DFT results

DFT-HSE06 run on alpha-BeO, substitutional Ta on the Be site (Ta_Be) finished: emission bandwidth at room temperature for electron capture by a center of charge +2 = 0.85 eV
BEEF-vdW on rev-vdW-DF2 geometries run on bare (101)-oriented anatase TiO2 substrate, ordered monolayer of the amine C4H11N (R-NH2 → RNH2*, R = butyl), 3.45 × 10¹⁴ molecules/cm², 2 per cell (remark: not checked against measurements) finished: energy change per molecule on reaction of the gas with the uncoated surface (negative if energy is released) = -1.14 eV
r2SCAN+rVV10 run on monoclinic P21/c Hf0.5Zr0.5O2 with 12.5% of the cation sites substituted by V and 3.12% left vacant for charge compensation, cell and ions relaxed to zero stress, single Zr14Hf13V4O64 SQS cell (remark: not checked against measurements) finished: total energy relative to the ferroelectric orthorhombic phase (Pca21) = -49.8 meV per formula unit
RPBE on rescaled PBEsol geometries run on Mo (space group Im-3m, no. 229), atomic F adsorbate on the (110)-oriented surface, surface: vicinal (5 4 -1) (no reconstruction), step-edge direction: [1-11], terrace width: 11.5 Å, coverage: 1 F per 8.1 Å of step, adsorption site: step, coordination: 2 step-edge Mo (remark: not checked against measurements) finished: energy relative to the most stable terrace site = -0.70 eV
DFT-r2SCAN run on S substituting for Ni at the Σ9 (221)[1-10] symmetric tilt grain boundary in CsCl-type NiAl, substituting for Ni 2.1 Å from the boundary plane, one solute atom per 0.74 nm² (remark: not checked against measurements) finished: bulk-to-segregation-site energy difference for the solute, substitutional in bulk NiAl as reference (negative = exothermic segregation) = -1.26 eV
rev-vdW-DF2 run on adlayer of NiCp on Si-terminated NiSi2(111), surface cell area 1.15 nm² (remark: not checked against measurements; lies above a mixture of thinner and denser layers in rev-vdW-DF2) finished: mean formation energy per adsorbate at 4.3 per nm², against Ni(s), CH4(g) and H2(g) = 5.60 eV
HSE06 on r2SCAN geometries run on amorphous In-Zn oxide (In:Zn = 1:5), Zn atom (bonded to 4 O; 3.41 Å from the defect) at an O vacancy holding one H (charge +1; as H on metal; the missing O was bonded to 4 Zn; nearest metals Zn at 2.0 Å, Zn at 2.1 Å, Zn at 2.2 Å, Zn at 2.6 Å and Zn at 3.6 Å) (remark: such values missed their lab check; a learned potential made the glass; includes a lasting rearrangement of the glass; the sign means little, as η is near 1) finished: nuclear quadrupole coupling constant C_Q of ⁶⁷Zn = 16.2 MHz
r2SCAN+rVV10 run on layered hexagonal (held flat) AlN with Mg on 16.7% of the cation sites and Ta on 8.33% of the cation sites, clamped to the wurtzite phase's (0001) plane at 0% biaxial strain, one quasi-random Al36Mg8Ta4N48 cell finished: effective coordination of Al atoms = 3.6, d_mean(Al), bond length = 1.840 angstrom, effective coordination of Mg atoms = 4.1, d_mean(Mg), bond length = 1.978 angstrom, effective coordination of Ta atoms = 4.1, d_mean(Ta), bond length = 1.944 angstrom